First-principles data

Compound; System; Functional; Remark; Result
a free-standing (011) film of 8 cation layers cut from polar orthorhombic (Pca21) HfO2; polar axis c, with 3 HCl taken up on each face per 37 Å² cell; r2SCAN on r2SCAN+rVV10 geometries; "not checked against measurements; includes the effect of the field from its faces' net charge; it may have no barrier to the lower form; only metastable"; "surface excess energy per unit area relative to the parent crystal and gaseous HCl at 0 K, averaged over both sides 0.074 J/m^2; formation energy relative to monoclinic P21/c bulk and gas-phase HCl at 0 K 83.3 meV per cation"
a free-standing (001) film of 6 cation layers cut from polar orthorhombic (Pca21) ZrO2; polar axis c, in-plane lattice relaxed, with areas as cut, bare, faces named by its polarization as cut; LDA on r2SCAN+rVV10 geometries; "not checked against measurements; the film left that phase as it relaxed, and what it became depends on the search"; "surface excess energy per unit area relative to the parent crystal, averaged over both sides 1.152 J/m^2; ΔE_tot w.r.t. the bulk P21/c phase 359.9 meV per cation; electron potential energy in vacuum outside the positive polar surface minus that outside the negative one 0.01 eV"